Calculated properties

Task: estimate the DFT-r2SCAN result for the tetragonal YScInN₃ (100) surface [P4/nmm] (8.3 Å thick film) (remark: doubtful: the gap is so narrow that the bands may be crossed or inverted).
Answer: calculated band gap Eg 0.1 eV

Q: What does rVV10 give for trigonal AlGeTe₃ [P3̄1m]?
A: The arithmetic mean of the Voigt and Reuss shear moduli is 14.43 GPa, the VRH Young's modulus is 37.12 GPa, the elastic stiffness coefficient c11 is 82.69 GPa, the elastic stiffness coefficient c12 is 26.58 GPa and the elastic stiffness coefficient c13 is 10.85 GPa.

Q: What does DFT-PBEsol give for the tetragonal Pt₂NiAg (110) surface [P4/mmm] (3.9 Å thick film)?
A: The E_vac − EF is 5.3 eV.

Q: What does HISS+SOC give for the (11-20) surface of Na2SrO2 [P-3m1] (11.2 Å film) (remark: doubtful: it includes the strain energy of another functional's geometry)?
A: The surface energy γ is 0.9 J/m2.

Q: What does HISS give for the (100) surface of RbLiBr2 [Immm] (8.5 Å film)?
A: The EA is 1.7 eV.

Q: What does HISS give for the rhombohedral InAu₂Sb (112̄0) surface [R3̄m] (8.3 Å thick film)?
A: The E_vac − EF is 4.7 eV.

Task: estimate the HSE12s result for orthorhombic ordered LaAl₀.₅Ga₀.₅ [Cmcm].
Answer: N(E) within ~0.4 eV of EF 0.492 states/eV per atom, arithmetic mean of the Voigt and Reuss shear moduli 37.66 GPa, VRH Young's modulus 92.68 GPa, highest Γ-point phonon frequency of the simulation cell 269.2 cm⁻¹, Hill-averaged Poisson ratio 0.230 and longitudinal sound speed in the polycrystalline material 4.254 km s⁻¹

Q: What does r²SCAN+rVV10 give for trigonal MgCrF₆ [P312]?
A: The maximum site-projected spin moment is 1.730 μ_B.

Q: What does revTPSS give for a 2D form of WMoSeTe₃ (remark: doubtful)?
A: The ionization potential (IP) is 5.1 eV.

Task: estimate the DFT-HSE06 result for monoclinic YPd₄Zn₈ [C2/m].
Answer: N(E) within ~0.4 eV of EF 0.365 states/eV per atom

Q: What does optB88-vdW give for the monoclinic BaWN₃ (110) surface [C2/m] (14.9 Å thick film)?
A: The EA is 1.5 eV.

Task: estimate the r²SCAN+rVV10 result for Ni substituting for Rh in La6RhCo [R-3] (1 in 4) (remark: doubtful: this method may have relaxed the cell to another structure than the given one).
Answer: N(E) within ~0.4 eV of EF 1.041 states/eV per atom